The (10-10) face of La3CoAl3Si2 in No. 189 (film thickness 12.2 Å) was studied in PBEsol, where its surface energy equals 1.16 J/m².

Within PET-OMat-S (machine-learned potential), the (11-20) surface of Ru2Co3Ni2 in R3m (3.8 Å film) is found to have a surface energy of 2.46 J/m².

Within r2SCAN+SOC, the (11-20) face of Cs3K2AuAs2 in No. 166 (film thickness 14.9 Å) (remark: doubtful: it includes the strain energy of another functional's geometry) is found to have a surface energy of 0.34 J/m².

Within PBEsol, the (001) face of anticotunnite lithia (film thickness 11.7 Å) is found to have a surface energy of 0.67 J/m².

Within SevenNet-0 (machine-learned potential), the (100) face of ScNbSi in No. 139 (film thickness 5.7 Å) is found to have a surface energy of 1.85 J/m².

Within HSE06, the (10-10) face of CaZnSn in No. 186 (film thickness 16.0 Å) (remark: doubtful: it includes the strain energy of another functional's geometry) is found to have a surface energy of 1.21 J/m².

Within HSE06, the (110) surface of CaMgLaAg in P4mm (5.3 Å film) (remark: doubtful: it includes the strain energy of another functional's geometry) is found to have a surface energy of 0.69 J/m².

Within r2SCAN, the (10-10) surface of MgLaCu2Ga2 in P-3m1 (11.0 Å film) is found to have a surface energy of 1.44 J/m².

Within r2SCAN, the (001) face of RhIn4 in No. 123 (film thickness 6.0 Å) is found to have a surface energy of 0.70 J/m².

Within r2SCAN, the (100) surface of MgZrRh in P4/nmm (16.2 Å film) is found to have a surface energy of 1.89 J/m².

Within PBEsol, the (010) face of Y3Ir in No. 62 (film thickness 4.6 Å) is found to have a surface energy of 0.98 J/m².

Within r2SCAN, the (010) face of Mg3S2Se in No. 9 (film thickness 18.3 Å) is found to have a surface energy of 0.61 J/m².

Within r2SCAN, the (100) surface of RhPt8Pd2 in C2/m (20.3 Å film) is found to have a surface energy of 1.94 J/m².

Within PBEsol, the (100) face of VNi in No. 129 (film thickness 8.8 Å) is found to have a surface energy of 3.02 J/m².

The (001) face of CrNi2 in No. 139 (film thickness 16.0 Å) was studied in MACE-MPA-0 (machine-learned potential), where its surface energy equals 2.59 J/m².

Within MACE-MPA-0+D3(BJ) (machine-learned potential), the (010) face of AgCdGaTe3 in No. 8 (film thickness 4.4 Å) is found to have a surface energy of 0.34 J/m².

Within r2SCAN+rVV10+SOC, the (010) face of ZrTa2C3 in No. 15 (film thickness 9.6 Å) (remark: doubtful: it includes the strain energy of another functional's geometry) is found to have a surface energy of 3.59 J/m².

The (010) face of dihafnium nitride in No. 58 (film thickness 13.6 Å) was studied in r2SCAN+D3(BJ)+SOC (remark: doubtful: it includes the strain energy of another functional's geometry), where its surface energy equals 3.03 J/m².

Within HSE06, the (010) surface of HgSn3SbAs in P21/m (6.1 Å film) (remark: doubtful: it includes the strain energy of another functional's geometry) is found to have a surface energy of 0.34 J/m².

The (010) surface of CsTlCu2Cl4 in I222 (4.0 Å film) was studied in LDA (remark: doubtful: it includes the strain energy of another functional's geometry), where its surface energy equals 0.20 J/m².

Within PBEsol, the (001) face of Co2Ag2Cu3 in No. 12 (film thickness 11.8 Å) is found to have a surface energy of 1.42 J/m².

Within r2SCAN+SOC, the (110) surface of VPt4Pd2 in C2/m (10.5 Å film) (remark: doubtful: it includes the strain energy of another functional's geometry) is found to have a surface energy of 2.04 J/m².

Within r2SCAN+rVV10, the (010) face of sodium gallate in No. 33 (film thickness 10.8 Å) is found to have a surface energy of 1.38 J/m².

Within HSE06, the (10-10) face of PdZn5 in No. 189 (film thickness 8.2 Å) (remark: doubtful: it includes the strain energy of another functional's geometry) is found to have a surface energy of 0.97 J/m².